Computed values

Formula, Symmetry, Theory, Result
LiTi₄O₈, Cm, r2SCAN meta-GGA, crystal elongation from the Wulff construction 1.19; flatness of the crystal's equilibrium form 1.033; Wulff area fraction of the main facet family 38 %; Wulff-shape surface energy Σγ_hkl A_hkl/ΣA_hkl 0.83 J/m²; formation energy E_f of 5 nm NPs -3.094 eV atom⁻¹; ECS sphericity 0.87
MoOsBe, Ima2, r2SCAN meta-GGA, crystal elongation from the Wulff construction 1; flatness of the crystal's equilibrium form 1.01; Wulff-shape surface energy Σγ_hkl A_hkl/ΣA_hkl 3.31 J/m²; formation energy E_f of 5 nm NPs 0.073 eV atom⁻¹; ECS sphericity 0.97
CoRh2Pb3, Pmma, r2SCAN meta-GGA, crystal elongation from the Wulff construction 1.02; flatness of the crystal's equilibrium form 1.14; Wulff-shape surface energy Σγ_hkl A_hkl/ΣA_hkl 0.867 J/m²; formation energy E_f of 5 nm NPs 0.173 eV atom⁻¹; ECS sphericity 0.94
NdRhIn₂, Cmcm, r2SCAN+rVV10, crystal elongation from the Wulff construction 1.01; flatness of the crystal's equilibrium form 1.106; Wulff area fraction of the main facet family 33 %; Wulff-shape surface energy Σγ_hkl A_hkl/ΣA_hkl 1.25 J/m²; formation energy E_f of 5 nm NPs -0.512 eV atom⁻¹; ECS sphericity 0.95